DFT results

Task: estimate the r2SCAN + SOC result for rhombohedral CsNa2Cu3P2 (R-3m, No. 166).
Answer: VB spin splitting 0.00 meV, valence-band linear Rashba/Dresselhaus spin-splitting coefficient 0.00 eV Å, conduction-band spin splitting 0.00 meV and k-linear conduction-band spin-splitting coefficient 0.00 eV Å

Q: What does HSE give for Na3Sr2SbO6 (C2/m)?
A: The calculated direct band gap is 4.03 eV, the calculated Eg^SOC is 4.02 eV and the calculated lowest direct energy gap with spin–orbit effects is 4.04 eV.